rev-vdW-DF2 gives HfNb2VC4 (hafnium niobium vanadium carbide) (R3m, rhombohedral) (-1% biaxial strain in the (0001) plane) an average DOS within approximately ±0.2 eV of the Fermi level of 0.394 states/eV per atom, an elastic strain energy of 3.852 meV per atom and a mean in-plane stress σ_∥ (positive = tensile) of -5.903 GPa.

PBE+U predicts that LiCdCrF6 (lithium cadmium chromium fluoride) (P-31c, trigonal) has a total magnetic moment per atom of 0.33 Bohr magnetons per atom.